According to RPBE, Pd at the Σ11 (332)[1-10] symmetric tilt grain boundary in bcc Mo (one solute atom per 0.93 nm²) (remark: the same calculation in r2SCAN missed its lab check) has a segregation energy from a substitutional site in bulk Mo (negative if bound) (most stable site) of -1.30 eV.